Computed values

When the reaction Si-O + CH3OH → Si-OCH3 + H-O of one molecule with one Si-O bond in Si28B6P4O75 model of BPSG with three B and two P for every 14 Si (one site selected for low TS energy, d(Si–O) = 1.66 Å, ∠Si–O–P = 123°, attacked Si with 4 O neighbors, leaving O with 1 P and 1 Si) is calculated with rev-vdW-DF2 on r2SCAN+rVV10 geometries (remark: not checked against measurements; the glass is a bond-switching model; other bonds change too; includes a lasting rearrangement of the glass), the energy of the molecule beside the bond before it reacts (relative to the free gas and the empty glass) is -0.54 eV.
When the reaction Si-C + HCl → Si-Cl + H-C of one molecule with one Si-C bond in amorphous Si40C44H60 (SiC:H, [H] = 42 at.%) (at one 1.9 Å bond chosen for a low-lying TS, where the attacked Si has 4 C neighbors and the leaving C has 4 Si, at 84°, 104° and 136° to the bond) is calculated with r2SCAN on r2SCAN+rVV10 geometries (remark: not checked against measurements; the glass is a bond-switching model), the energy of the molecule beside the bond before it reacts (relative to the free gas and the empty glass) is 0.13 eV.
We ran r2SCAN+rVV10 on the reaction Si-H + CH3OH → Si-OCH3 + H2 of one molecule with one Si-H bond in amorphous hydrogenated silicon with 10 at.% hydrogen content (simulated as H12Si108) (typical bond of 1.49 Å, target Si with 1 H and 3 Si neighbours, departing H with 1 Si neighbours) (remark: not checked against measurements; a learned potential made the glass; some cells of the glass have a lower form) and found that its energy of the molecule beside the bond before it reacts (relative to the free gas and the empty glass) is -0.56 eV.
We ran r2SCAN on r2SCAN+rVV10 geometries on the reaction Ge-Ge + NH3 → Ge-NH2 + H-Ge of one molecule with one Ge-Ge bond in amorphous GeSe (at one 2.64 Å bond picked as typical, with the attacked Ge bonded to 2 Se and 1 Ge, and the leaving Ge to 2 Se and 2 Ge at angles of 109°, 111° and 131° to the bond) (remark: not checked against measurements; a learned potential made the glass; includes a lasting rearrangement of the glass) and found that its energy of the molecule beside the bond before it reacts (relative to the free gas and the empty glass) is 0.61 eV.